The reaction Ti-O + NH3 → Ti-NH2 + H-O of one molecule with one Ti-O bond in amorphous phase of TiSi2O6 (at one 1.93 Å bond picked as typical, with the attacked Ti bonded to 5 O, and the leaving O to 3 Ti at angles of 92° and 128° to the bond) was studied in PBE0-D3(BJ) on r2SCAN+rVV10 geometries (remark: not checked against measurements; a learned potential made the glass; other bonds change too; the search is unsure in glasses with a metal), where its energy of the unreacted molecule adjacent to the bond vs. the isolated molecule and guest-free glass equals -1.23 eV. Within ωB97X-D3(BJ), gaseous Te(NH2)(OtBu)⁺ (doublet, cation of: amido(tert-butoxo)tellurium) is found to have a distance between Te and N of 1.925 Å, a distance between Te and O of 1.877 Å and a N–Te–O angle of 92 deg.